With MACE-MPA-0 (machine-learned potential), we obtain for C5NbSi4 [P3m1] (remark: doubtful: the cell is unstable against strain in DFT) a Voigt–Reuss–Hill shear modulus of 104.0 GPa, a Young's modulus (Voigt–Reuss–Hill average) of 265.0 GPa, a c11 of 360.3 GPa, a c12 of 121.6 GPa, a c13 of 103.7 GPa and a c33 of 378.1 GPa.
Calculations on BeCdHg2S4 [Cm] with MACE-MPA-0 (machine-learned potential) yield a Voigt–Reuss–Hill shear modulus of 19.90 GPa, a Young's modulus (Voigt–Reuss–Hill average) of 53.17 GPa, an isotropic Poisson ratio (VRH) of 0.336, a longitudinal sound speed in the polycrystalline material of 3.704 km s⁻¹, a speed of sound (shear waves, polycrystal) of 1.841 km s⁻¹ and a θ_D from the mean sound velocity of 216.3 K.
With MACE-MPA-0 (machine-learned potential), we obtain for silver indium diselenide (AgInSe2) [P3m1] a Voigt–Reuss–Hill shear modulus of 8.49 GPa, a Young's modulus (Voigt–Reuss–Hill average) of 23.81 GPa, a c11 of 53.20 GPa, a c12 of 38.37 GPa, a c13 of 29.06 GPa and a c33 of 66.60 GPa.
With SevenNet-0 (machine-learned potential), we obtain for F3GaV [Pm-3m] (remark: doubtful: the cell is unstable against strain in DFT) a Voigt–Reuss–Hill shear modulus of 13.28 GPa, a Young's modulus (Voigt–Reuss–Hill average) of 37.63 GPa, an isotropic Poisson ratio (VRH) of 0.416, a longitudinal sound speed in the polycrystalline material of 4.838 km s⁻¹, a speed of sound (shear waves, polycrystal) of 1.833 km s⁻¹ and a θ_D from the mean sound velocity of 251.5 K.